Calculated properties

TlAuCl₄ (space group No. 88) | r2SCAN+rVV10 | low-frequency dielectric constant: 12.9
NaBi₃O₄Br₂ (space group No. 38) | r²SCAN | low-frequency dielectric constant: 23.4
PdBrF (space group P2/c) | r2SCAN+rVV10 | low-frequency dielectric constant: 7.6
CsLuCdTe₃ (space group No. 63) | r2SCAN+rVV10 | low-frequency dielectric constant: 11.7
PbBiO2I (space group I4mm) | r²SCAN | low-frequency dielectric constant: 32.4
Tl₂HgGeSe₄ (space group No. 121) | r2SCAN+rVV10 | low-frequency dielectric constant: 24.9
NiSi₃P₄ (space group No. 215) | r²SCAN | low-frequency dielectric constant: 20.5
Na₂ZnGeO₄ (space group No. 7) | r²SCAN | low-frequency dielectric constant: 6.1